First-principles data

indium phosphide, complex formed by antisite P on the In sublattice and antisite P on the In sublattice, charge -2, atom: P with 3 In at 2.52 to 2.53 Å, 2.2 Å from the defect / r2SCAN / QTAIM atomic charge of P in the ground state: -0.68 e / defect-induced change in the Bader charge on phosphorus: 0.14 e